Simulation summary

Q: What does r²SCAN on r²SCAN+rVV10 geometries give for an O atom (in a molecule with no bond to the surface; bonded to C; one of 3 alike) of intact adsorbed tricarbonyl(2,3-dimethylbutadiene)ruthenium on amorphous Al2O3 with 7.2 OH groups/nm² (adsorbate coverage of 0.90 per nm²) (remark: one small patch, and a learned potential made the glass; the surface is metastable, as it has a lower form)?
A: The Bader charge of O (ground state) is -1.15 e, the Bader charge of O (with the core hole, counting its charge) is -0.68 e, the adsorbate's gain of Bader electrons with the core hole (which overstates the charge transfer) is 0.06 and the range of the initial-state O 1s shifts over the like atoms (highest less lowest) is 0.13 eV.

Task: estimate the LAK on r²SCAN geometries result for an In atom (bonded to 6 O; 3.26 Å from the defect) at interstitial H (charge -1; as a hydroxyl; nearest metals Zn at 2.4 Å, In at 2.6 Å, In at 2.7 Å, In at 3.0 Å and In at 3.3 Å) in amorphous In-Ga-Zn-O (In:Ga:Zn = 4:1:1) (remark: such values missed their lab check, which had only other elements; a learned potential made the glass; metals trap two of the electrons, and in HSE06 such forms are almost never as stable as charge +1; includes a lasting rearrangement of the glass).
Answer: quadrupole coupling C_Q of ¹¹⁵In -228 MHz